compound, symmetry, functional, wavelength of the reflectance dip [nm], reflectance at the dip minimum [%]
Y3Ni2Sn4, C2/m, r²SCAN, 630, 44
La3Ir2Pd2Sn4, Immm, r²SCAN, 390, 41
Y4GeP3, Pm-3m, r²SCAN, 460, 29
CaNiIr2Al4, R-3m, r²SCAN, 400, 35
CaYCu2, P4/mmm, r²SCAN, 440, 32
SrCu2Sb2, P4/nmm, r²SCAN, 660, 29
TaCoAl, P-62m, r²SCAN, 560, 53
Pd4Al3, R-3, r²SCAN, 390, 26
TiCoPdSn, I-4m2, r²SCAN, 500, 47
Ag5TeO5, C2/m, r²SCAN, 460, 17
Hf4AuInC2, P-6m2, r²SCAN, 470, 38
ZrCu5Al7, Imm2, r²SCAN, 740, 56
YAu3Zn9, C2/m, r²SCAN, 480, 51
CaAuAl, P4/nmm, r²SCAN, 660, 55
SrRuAsF, P4/nmm, r²SCAN, 430, 28
TiCu5Zn2, I4/mmm, r²SCAN, 660, 51